Computed values

With DFT-PBEsol, we obtain for LiLa2C3O9F in P-6m2 an incompressibility of 98 GPa.
With rVV10, we obtain for SiGeO4 in I41/a (remark: without LO-TO splitting) a highest optical phonon frequency at Γ of 833 cm^-1.
Calculations on Ga5InP6 in P31m with DFT-PBEsol yield an incompressibility of 81 GPa.
Calculations on HgLiRbF6 in P312 with AM05 yield a density of states N(E) averaged over approximately E_F ± 0.2 eV of 1.115 states/eV per atom.